monoclinic BaCdH<sub>2</sub>O<sub>2</sub>At<sub>2</sub> [Cm]
functional: DFT (LDA)
theoretical band gap: 1.85 eV

tetragonal Al<sub>6</sub>P<sub>5</sub>As [P-4m2], uniaxial strain ∥ [001]: +0.8%
functional: DFT-PBEsol
min. optical phonon freq. at Γ (imag. as negative): 76.18 1/cm
average lattice thermal conductivity at 300 K: 42.12 W/m·K
phonon thermal conductivity perpendicular to the c-axis at 300 K: 48.15 W/m·K
lattice thermal conductivity κ<sub>L</sub> along c at 300 K: 30.06 W/m·K
orientation-averaged phonon thermal conductivity at 300 K for isotopically pure material: 42.12 W/m·K

tetragonal K<sub>2</sub>TeBr<sub>4</sub>I<sub>2</sub> [I4/m]
functional: DFT-HSE06
theoretical band gap: 2.47 eV

TiAg2In [F-43m]
functional: SCAN
N(E) within ~0.2 eV of E<sub>F</sub>: 0.581 states/eV per atom
avg. Fermi velocity v<sub>F</sub>: 3.364 10⁵ m/s

monoclinic Sr<sub>2</sub>MgPbS<sub>4</sub> [P2/m]
functional: rev-vdW-DF2
remark: doubtful: it includes the strain energy of another functional's geometry
enthalpy of formation: -1.66 eV/atom

monoclinic La<sub>6</sub>As<sub>3</sub>P [Cm], uniaxial strain ∥ [100]: +1.5%
functional: BEEF-vdW
N(E) within ~0.2 eV of E<sub>F</sub>: 0.879 states/eV per atom
E<sub>strain</sub>: 1.053 meV per atom
uniaxial stress (tension positive): 0.631 GPa

triclinic TaNbAs<sub>2</sub>P<sub>2</sub> [P-1]
functional: r2SCAN+D3(BJ)-ATM
ΔE<sub>mix</sub> vs. C2/m NbAsP and C2/m TaAsP: -0.256 meV per atom

tetragonal ZnAlBO<sub>4</sub> [I-4], biaxial ε<sub>∥</sub> = +1.6%, (001) plane
functional: DFT-r2SCAN
E<sub>strain</sub>: 3.215 meV per atom
average in-plane stress (tensile positive): 3.209 GPa

trigonal SrCaPCl [P3m1]
functional: DFT-r2SCAN
remark: without LO-TO splitting
ω<sub>max</sub>(Γ): 256 1/cm

tetragonal LaYP<sub>2</sub> [P4/mmm]
functional: BEEF-vdW
N(E) within ~0.4 eV of E<sub>F</sub>: 0.143 states/eV per atom
ΔE<sub>mix</sub> vs. Fm-3m LaP and Fm-3m YP: 50.87 meV per atom

monoclinic HgPSeS<sub>2</sub> [C2/m]
functional: r2SCAN+D3(BJ)
remark: without LO-TO splitting
ω<sub>max</sub>(Γ): 577 1/cm

tetragonal La<sub>2</sub>ZnGa [P4/mmm]
functional: DFT-PBEsol
bulk modulus K: 54 GPa

hexagonal WVN<sub>2</sub> [P-6]
functional: PET-MAD-S 1.6 (machine-learned potential)
V/N: 9.4 Å³/atom

cubic VSi<sub>2</sub> [Fm-3m]
functional: DFT-r2SCAN
theoretical band gap: 0.00 eV
observed: VSi2 (P6222): band gap = 0 eV (a metal, no gap)

cubic Nb [Im-3m], biaxial ε<sub>∥</sub> = -1%, (001) plane
functional: MS2
N(E) within ~0.2 eV of E<sub>F</sub>: 1.541 states/eV per atom
avg. Fermi velocity v<sub>F</sub>: 5.523 10⁵ m/s

tetragonal BaAuZn<sub>2</sub>Sn [I4mm]
functional: DFT-HSE06
enthalpy of formation: -0.47 eV/atom

monoclinic K<sub>2</sub>Li<sub>2</sub>ThO<sub>4</sub> [C2/m]
functional: DFT-PBEsol
min. optical phonon freq. at Γ (imag. as negative): 79.97 1/cm
relative permittivity ε<sub>r</sub> (electronic contribution, averaged over directions): 3.223
directionally averaged long-wavelength refractive index: 1.795

trigonal HfTaNb<sub>2</sub>C<sub>2</sub> [P3m1]
functional: DFT-r2SCAN
enthalpy of formation: -0.66 eV/atom

trigonal LaAgSeS [P3m1]
functional: DFT-r2SCAN
theoretical direct gap E<sub>g</sub>,dir: 2.271 eV

CaPbCl2I2 [P-1]
functional: rVV10
remark: without LO-TO splitting
ω<sub>max</sub>(Γ): 227 1/cm

orthorhombic Sr<sub>3</sub>Ga<sub>2</sub>SnGe [Imm2]
functional: DFT-HSE06
N(E) within ~0.2 eV of E<sub>F</sub>: 0.245 states/eV per atom
G<sub>VRH</sub>: 30.72 GPa
Young's modulus E in the Hill approximation: 73.60 GPa
Hill-averaged Poisson ratio: 0.198
longitudinal wave velocity of the polycrystalline aggregate: 4.131 km s⁻¹
transverse acoustic velocity v<sub>T</sub> in polycrystalline form: 2.535 km s⁻¹

cubic Gd<sub>3</sub>ScN [Pm-3m]
functional: DFT-r2SCAN
total magnetic moment per atom: 4.85 μB per atom

trigonal In<sub>6</sub>NP<sub>2</sub>As<sub>3</sub> [P3m1], +2% biaxial strain parallel to (0001), zero out-of-plane strain
functional: DFT-PBEsol
min. optical phonon freq. at Γ (imag. as negative): 28.54 1/cm

TiMoRuPt [Ama2]
functional: r2SCAN+SOC
theoretical band gap: 0.00 eV

rhombohedral AlBN<sub>2</sub> [R3m], uniaxial strain ∥ [0001]: -1.5%
functional: DFT-r2SCAN
E<sub>strain</sub>: 4.176 meV per atom
uniaxial stress (tension positive): -10.57 GPa

rhombohedral ZnIn<sub>2</sub>TiO<sub>6</sub> [R3]
functional: LDA+U
V/N: 11.2 Å³/atom

MoRuIrO6 [P3m1], -1% biaxial strain in the (0001) plane
functional: DFT-PBEsol
N(E) within ~0.2 eV of E<sub>F</sub>: 0.341 states/eV per atom
degree of spin polarisation around E<sub>F</sub>: -11.14 %
maximum local spin moment: 1.245 Bohr magnetons
E<sub>strain</sub>: 3.228 meV per atom
average in-plane stress (tensile positive): -5.127 GPa

monoclinic MgCd<sub>2</sub>PbSSe<sub>3</sub> [Pm]
functional: DFT (LDA)
theoretical band gap: 0.69 eV

Ti3S2Se4 [P3m1], +1% biaxial strain in the (0001) plane, other dimensions held
functional: r2SCAN+D3(BJ)
nearest-neighbor distance averaged over all atoms: 2.494 Å
shortest Se nearest-neighbour distance: 2.543 Å
maximum distance from Se to its first-shell neighbors: 2.569 Å

orthorhombic InAlPSb [Pmc2<sub>1</sub>]
functional: DFT-PBEsol
longitudinal wave velocity of the polycrystalline aggregate: 4.673 km s⁻¹
transverse acoustic velocity v<sub>T</sub> in polycrystalline form: 2.535 km s⁻¹
θ<sub>D</sub> from the mean sound velocity: 281.0 K

hexagonal TiRuPt [P6<sub>3</sub>/mmc]
functional: r2SCAN+rVV10
N(E) within ~0.2 eV of E<sub>F</sub>: 0.583 states/eV per atom

tetragonal RhAg<sub>4</sub> [I4/m]
functional: optB88-vdW
V/N: 17.0 Å³/atom